DFT results

When an O vacancy (V_O) in ferroelectric orthorhombic hafnium dioxide (charge -1, spin 1/2, on the O site with 4 Hf at a mean 2.18 Å, about C1 symmetry, nucleus: O with 3 Hf at 2.01 to 2.18 Å, 2.18 Å from the atom with the most spin) is calculated with HSE06 (remark: the electron may be partly the host's own), the ¹⁷O A-tensor eigenvalue of smallest magnitude is -10.0 MHz, the ¹⁷O HFC principal value A_ii (second largest in magnitude) is -10.2 MHz, the ¹⁷O principal hyperfine coupling constant (largest in magnitude) is -21.6 MHz and the core correction A_1c to the ¹⁷O Fermi-contact hyperfine coupling is 2.63 MHz. We ran PBEsol on HSE06 geometries on F at the O position neighboring As at the Si position (F_O–As_Si) in alpha-quartz silicon dioxide (No. 154) (charge +1, spin 1/2, about C1 symmetry, nucleus: O with 2 Si at 1.64 Å, 2.59 Å from the atom with the most spin) (remark: this charge is never the stable one; the sign means little, as η is near 1) and found that its nuclear quadrupole coupling constant of ¹⁷O is -4.34 MHz. We ran scalar-relativistic Hartree-Fock on a single gas-phase pair of neutral Al and Rh atoms (lowest electronic state found, head-on collision, vs. center-of-mass energy) (remark: not checked against measurements) and found that its apsis of the collision at 1 eV is 1.866 Å, its apsis of the collision at 3 eV is 1.720 Å, its apsis of the collision at 10 eV is 1.488 Å, its apsis of the collision at 30 eV is 1.255 Å, its apsis of the collision at 100 eV is 0.995 Å and its apsis of the collision at 300 eV is 0.753 Å. We ran rev-vdW-DF2 on the reaction RuCl2(CO)3(g) + O3(g) → Ru(s) + 3 CO2(g) + Cl2(g) (remark: this method missed its lab check, putting depositions too far uphill) and found that its reaction energy (electronic) is -6.95 eV, its Gibbs free energy of reaction at 200 °C and 1 bar partial pressure of each gas is -7.87 eV, its Gibbs free energy of reaction at 300 °C and 1 bar partial pressure of each gas is -8.07 eV and its Gibbs free energy of reaction at 400 °C and 1 bar partial pressure of each gas is -8.26 eV.